Simulation summary

NbTa4V (C2/m, #12) was studied in r2SCAN meta-GGA, where its energy of formation equals 0.0 eV/atom.
Within r²SCAN+U, Cu3FeO16P4 (Pm, #6) is found to have a calculated band gap of 0.1 eV.
Within r2SCAN meta-GGA, AgCrSe4Zr (Imma, #74) is found to have a shear modulus of 20.4 GPa, a Young's modulus of 55.6 GPa, a Poisson ratio of 0.36, a density of 5.66 g/cm³, a hydrostatic bulk modulus of 67.1 GPa and a universal anisotropy index of 0.72.
Within r2SCAN meta-GGA, Pt2Si2Sr (P4/nmm, #129) is found to have a bulk modulus of 125 GPa.
CrLi4O12SbW2 (P1, #1) was studied in r²SCAN+U, where its electrons per atom (filled shells, Cr 3d) equals 4.0, its band centre from the valence band top (filled shells, Cr 3d) equals -2.25 eV, its electrons per atom (filled shells, W 5d) equals 3.0, its band centre from the valence band top (filled shells, W 5d) equals -5.25 eV, its electrons per atom (filled shells, Sb 5s) equals 0.6 and its band centre from the valence band top (filled shells, Sb 5s) equals -9.56 eV.
Within r2SCAN meta-GGA, AgS2Sc (P-3m1, #164) is found to have a bulk modulus of 78 GPa.
Within r2SCAN meta-GGA, B4Os3Sc (Cmcm, #63) is found to have a resistivity times mean free path along worst axis of 330 ×10⁻¹⁶ Ω m².
Within r2SCAN meta-GGA, the 119Sn Mössbauer resonance in Pd2Sn4Y3 (C2/m, #12) is found to have a mean isomer shift against CaSnO3 or SnO2 of 1.84 mm/s.
Within r2SCAN meta-GGA, Y2CuSn2 (C2/m) is found to have a mean Bader basin volume (Y) of 17.8 Å³, a mean Bader basin volume (Cu) of 19.0 Å³ and a mean Bader basin volume (Sn) of 32.2 Å³.
Within r2SCAN meta-GGA, B6Ba7GeO18 (R-3, #148) is found to have a bulk modulus of 73 GPa.
Within r2SCAN meta-GGA, Al6Ga12Mo (R-3, #148) is found to have an interband ε2 (0.5 eV) of 143, an interband ε2 (0.75 eV) of 90, an interband ε2 (1 eV) of 66, an interband ε2 (1.25 eV) of 51, an interband ε2 (1.5 eV) of 52 and an interband ε2 (2 eV) of 35.
Ca3Zn11 (Immm, #71) was studied in r2SCAN meta-GGA, where its bulk modulus equals 63 GPa.
Within r2SCAN meta-GGA, O7PSc3 (R3m, #160) is found to have an elastic constant (C11) of 144 GPa, an elastic constant (C12) of 97.6 GPa, an elastic constant (C13) of 121 GPa, an elastic constant (C33) of 229 GPa, an elastic constant (C44) of 61.2 GPa and an elastic constant (C14) of -4.8 GPa.
Within r2SCAN meta-GGA, CrZn4 (I4/m, #87) is found to have a field gradient Vzz (Cr) of -0.70 ×10²¹ V/m², a field gradient's asymmetry (Cr) of 0.00, a quadrupole coupling size (Cr) of 2.55 MHz, a highest NQR line (Cr) of 1.27 MHz, a field gradient Vzz (Zn) of 1.96 ×10²¹ V/m² and a field gradient's asymmetry (Zn) of 0.67.
ScFeNiGe2 (I-4m2) was studied in r2SCAN meta-GGA, where its mean spins with what they induce (Fe) equals 2.83 μB.
Within HSE06 hybrid DFT, CeCu2Cl6 (R3) is found to have a calculated least direct gap of 1.75 eV, a calculated band gap with spin-orbit coupling of 1.52 eV and a calculated least direct gap with spin-orbit coupling of 1.54 eV.